DFT results

monoclinic SrLaN2 (C2/m, no. 12) was studied in r2SCAN, where its magnitude of the La quadrupole coupling constant equals 121 MHz and its highest La NQR frequency equals 25.7 MHz. Within r²SCAN+rVV10, C6H4Cl2CuN2S (P21/m) is found to have a magnitude of the N quadrupole coupling constant of 2.15 MHz, a highest N NQR frequency of 2.12 MHz, an electric field gradient Vzz at S of 20.9 ×10²¹ V/m², an EFG asymmetry parameter η at the S site of 0.25, a magnitude of the S quadrupole coupling constant of 35.0 MHz and a highest S NQR frequency of 17.7 MHz. Within r2SCAN, tetragonal La2ScPd4Al3 (P-4m2, no. 115) is found to have a magnitude of the Sc quadrupole coupling constant of 22.2 MHz and a highest Sc NQR frequency of 4.75 MHz. monoclinic Na2Mn2VSe6 (C2/m, no. 12) was studied in r2SCAN, where its magnitude of the Mn quadrupole coupling constant equals 6.64 MHz, its highest Mn NQR frequency equals 1.94 MHz, its electric field gradient Vzz at V equals -2.11 ×10²¹ V/m², its EFG asymmetry parameter η at the V site equals 0.82, its magnitude of the V quadrupole coupling constant equals 2.65 MHz and its highest V NQR frequency equals 0.528 MHz. Ba2Cu(OH)6 (P21/c) was studied in r²SCAN+U, where its magnitude of the Cu quadrupole coupling constant equals 55.4 MHz and its highest Cu NQR frequency equals 27.7 MHz. Within r2SCAN, rhombohedral SrRhCuIn (R3m, no. 160) is found to have a magnitude of the In quadrupole coupling constant of 420 MHz and a highest In NQR frequency of 70.0 MHz. orthorhombic CrFe4Ga (Imma, no. 74) was studied in r2SCAN, where its magnitude of the Ga quadrupole coupling constant equals 7.97 MHz and its highest Ga NQR frequency equals 4.49 MHz. Within r2SCAN, tetragonal thulium nickel borocarbide (I4/mmm, no. 139) is found to have a magnitude of the B quadrupole coupling constant of 1.30 MHz, a highest B NQR frequency of 0.649 MHz, an electric field gradient Vzz at C of -1.75 ×10²¹ V/m² and an EFG asymmetry parameter η at the C site of 0.00. rhombohedral ZnGe(SO4)3 (R3c, no. 161) was studied in r2SCAN, where its magnitude of the Ge quadrupole coupling constant equals 4.46 MHz, its highest Ge NQR frequency equals 0.743 MHz, its electric field gradient Vzz at S equals -4.32 ×10²¹ V/m², its EFG asymmetry parameter η at the S site equals 0.32, its magnitude of the S quadrupole coupling constant equals 7.25 MHz and its highest S NQR frequency equals 3.69 MHz. Within r2SCAN, SrIrGa (C2/m) is found to have a magnitude of the Ga quadrupole coupling constant of 24.7 MHz and a highest Ga NQR frequency of 13.3 MHz. Within r2SCAN, orthorhombic La2NiN3 (Immm, no. 71) is found to have a magnitude of the Ni quadrupole coupling constant of 35.9 MHz and a highest Ni NQR frequency of 18.9 MHz. rhombohedral Cs2MnZr3O8 (R3m, no. 160) was studied in r²SCAN+U, where its magnitude of the Zr quadrupole coupling constant equals 51.0 MHz and its highest Zr NQR frequency equals 15.3 MHz.